Computed values

## orthorhombic ordered Zr0.25Ti0.75 [Cmcm, #63]
DFT (r2SCAN) results
ρ × λ (worst axis): 15.5 ×10⁻¹⁶ Ω m²

## hexagonal TbCo6Ge6 [P6/mmm, #191]
DFT (r2SCAN) results
ρ × λ (worst axis): 55.5 ×10⁻¹⁶ Ω m²

## orthorhombic FeNi2Pt3 [Cmmm, #65]
DFT (r2SCAN) results
ρ × λ (worst axis): 13.0 ×10⁻¹⁶ Ω m²
degree of transport spin polarisation: 58 %

## Mn3O5F [P2/m]
r2SCAN+U results
ρ × λ (worst axis): 61.8 ×10⁻¹⁶ Ω m²
degree of transport spin polarisation: 100 %

## tetragonal ScTi2Pd9 [P4/mmm, #123]
DFT (r2SCAN) results
ρ × λ (worst axis): 32.8 ×10⁻¹⁶ Ω m²

## TlSe-type In0.5Ga0.5Te [I4/mcm, #140]
r2SCAN+rVV10 results
ρ × λ (worst axis): 972 ×10⁻¹⁶ Ω m²

## TiNbCu [P4/nmm]
DFT (r2SCAN) results
ρ × λ (worst axis): 16.6 ×10⁻¹⁶ Ω m²

## tetragonal Ti3S [I-4, #82]
DFT (r2SCAN) results
ρ × λ (worst axis): 34.5 ×10⁻¹⁶ Ω m²

## tetragonal SrRuSi [P4/nmm, #129]
DFT (r2SCAN) results
ρ × λ (worst axis): 244 ×10⁻¹⁶ Ω m²

## tetragonal Ba2Au3GaSb4 [P-4m2, #115]
r2SCAN+rVV10 results
ρ × λ (worst axis): 152 ×10⁻¹⁶ Ω m²

## Y4PtPTe2 [P2/m]
r2SCAN+rVV10 results
ρ × λ (worst axis): 35.7 ×10⁻¹⁶ Ω m²

## hexagonal YMg6Ag4 [P-6m2, #187]
DFT (r2SCAN) results
ρ × λ (worst axis): 16.4 ×10⁻¹⁶ Ω m²

## TaMoPt2 [P4/mmm]
DFT (r2SCAN) results
ρ × λ (worst axis): 10.2 ×10⁻¹⁶ Ω m²

## hexagonal CaGaGe [P63/mmc, #194]
DFT (r2SCAN) results
ρ × λ (worst axis): 64.4 ×10⁻¹⁶ Ω m²

## orthorhombic NiRhGe2 [Pmn21, #31]
DFT (r2SCAN) results
ρ × λ (worst axis): 31.4 ×10⁻¹⁶ Ω m²

## Sr2Ag4Zn3Sn [P-4m2]
DFT (r2SCAN) results
ρ × λ (worst axis): 25.4 ×10⁻¹⁶ Ω m²

## orthorhombic Sc6Cu5In [Cmmm, #65]
DFT (r2SCAN) results
ρ × λ (worst axis): 15.8 ×10⁻¹⁶ Ω m²

## hexagonal Tb3Mn2C6 [P63/m, #176]
DFT (r2SCAN) results
ρ × λ (worst axis): 43.3 ×10⁻¹⁶ Ω m²
degree of transport spin polarisation: -5 %

## Nb5VRu6 [Immm]
DFT (r2SCAN) results
ρ × λ (worst axis): 19.1 ×10⁻¹⁶ Ω m²

## orthorhombic Nb4B3C2 [Cmcm, #63]
DFT (r2SCAN) results
ρ × λ (worst axis): 69.1 ×10⁻¹⁶ Ω m²

## Sr12P5N2 [C2/m]
r2SCAN+rVV10 results
ρ × λ (worst axis): 168 ×10⁻¹⁶ Ω m²
degree of transport spin polarisation: 7 %

## rhombohedral Sc4Rh2CuZn [R-3m, #166]
DFT (r2SCAN) results
ρ × λ (worst axis): 10.7 ×10⁻¹⁶ Ω m²

## orthorhombic BaAgAu10 [Pmmm, #47]
DFT (r2SCAN) results
ρ × λ (worst axis): 25.6 ×10⁻¹⁶ Ω m²

## monoclinic Ir3Te2Se4 [C2/m, #12]
DFT (r2SCAN) results
ρ × λ (worst axis): 106 ×10⁻¹⁶ Ω m²